crystal & space group & case & functional & remark & result \\
\hline
tetragonal calcium metagermanate (CaGeO3) & I4_1/a & Ca(i) defect, defect formation energy minimized over growth conditions & r²SCAN with HSE06 band edges & - & formation energy with Fermi level at valence band top (charge +2) -1.31 eV \\
Y8PdZn2 & C2/m & - & r2SCAN & - & states at Fermi level 0.69 per eV per atom; unenhanced Sommerfeld coefficient 17.8 mJ/(mol K²) \\
tetragonal MnPd12Ag3 & P4/mmm & - & r²SCAN+SOC & - & magnetic anisotropy constant -0.041 MJ/m³; magnetic anisotropy energy -0.063 meV per magnetic atom \\
orthorhombic V2NiRh3 & Cmmm & - & r²SCAN+SOC & - & magnetic anisotropy constant 0.15 MJ/m³; magnetic anisotropy energy 0.037 meV per magnetic atom \\
orthorhombic BaAuBi2 & Cmcm & - & r²SCAN+rVV10 & - & field gradient Vzz (Au) 9.05 ×10²¹ V/m²; field gradient's asymmetry (Au) 0.34 \\
monoclinic Ba2LaTaO6 & C2/m & Ba(La) defect & r²SCAN with HSE06 band edges & - & transition level above valence band (0/-1) 0.97 eV; transition level below conduction band (0/-1) 4.12 eV \\
hexagonal Laves phase HfAl2 & - & hole transport & r²SCAN+SOC & The undoped crystal's own electrons and holes change the coefficient by 10 μV/K or more up to 10²¹ per cm³ at 300 K, up to 10²¹ at 600 K and up to 10²¹ at 900 K, and the second set's often at heavier doping and lower temperature too. Those values, of which some even have their sign reversed, hang on the overlap, and on giving electrons and holes the same relaxation time. HSE06 gives these bands no gap & Seebeck coefficient at 900 K (doping 1e+19 per cm³) -8 μV/K \\
orthorhombic Pd6PtCu5 & Cmmm & - & r2SCAN & - & field gradient Vzz (Pt) 5.50 ×10²¹ V/m²; field gradient's asymmetry (Pt) 0.45 \\
orthorhombic SrCaAgAu & Amm2 & 197Au nuclear gamma resonance (NGR) spectrum & r2SCAN & - & quadrupole splitting (Au) -1.45 mm/s; field gradient Vzz (Au) -13.6 ×10²¹ V/m²; field gradient's asymmetry (Au) 0.19 \\
Ag2VO2(AsO4) & P-1 & Mo on V's site, in the growth that favours it most & r²SCAN with HSE06 band edges & further charges may be stable & formation energy with Fermi level at valence band top (charge +1) -1.24 eV; formation energy with Fermi level at valence band top (charge 0) 0.79 eV \\
tetragonal AgAl5Te8 & P-42m & - & r²SCAN+SOC & The undoped crystal's own electrons and holes change the coefficient by 10 μV/K or more up to 10¹⁸ per cm³ at 900 K, and the second set's often at heavier doping and lower temperature too. Those values hang on the gap, and on giving electrons and holes the same relaxation time. r2SCAN usually makes a gap too narrow. HSE06 gives these bands a gap of 1.63 eV & undoped carriers of each sign (600 K) 5.9e+14 per cm³ \\
Sr2Ga & C2/m & - & r²SCAN+rVV10 & - & field gradient Vzz (Ga) 3.06 ×10²¹ V/m²; field gradient's asymmetry (Ga) 0.27; quadrupole coupling size (Ga) 12.6 MHz; highest NQR line (Ga) 6.40 MHz \\
calcium metaborate-I & - & hole transport & HSE06+SOC & - & Seebeck coefficient at 600 K (doping 1e+18 per cm³) 769 μV/K; Seebeck coefficient at 600 K (doping 1e+19 per cm³) 570 μV/K; Seebeck coefficient at 600 K (doping 1e+20 per cm³) 374 μV/K; Seebeck coefficient at 600 K (doping 1e+21 per cm³) 189 μV/K \\
triclinic C16H16HgN2O8S2 & P-1 & - & r²SCAN+rVV10 & - & quadrupole coupling size (Hg) 410 MHz; highest NQR line (Hg) 216 MHz \\
monoclinic RbHgAuS2 & P2/c & - & r²SCAN+rVV10 & - & quadrupole coupling size (Hg) 166 MHz; highest NQR line (Hg) 85.5 MHz; field gradient Vzz (Au) -55.9 ×10²¹ V/m²; field gradient's asymmetry (Au) 0.19; quadrupole coupling size (Au) 739 MHz; highest NQR line (Au) 372 MHz \\
tetragonal Ba2Ca2Sb2S & I4/mmm & - & r²SCAN+SOC & The undoped crystal's own electrons and holes change the coefficient by 10 μV/K or more up to 10¹⁸ per cm³ at 900 K, and the second set's often at heavier doping and lower temperature too. Those values hang on the gap, and on giving electrons and holes the same relaxation time. r2SCAN usually makes a gap too narrow. HSE06 gives these bands a gap of 0.88 eV & undoped Seebeck coefficient (a, 300 K) -96 μV/K; undoped Seebeck coefficient (c, 600 K) 217 μV/K; undoped Seebeck coefficient (c, 900 K) 211 μV/K \\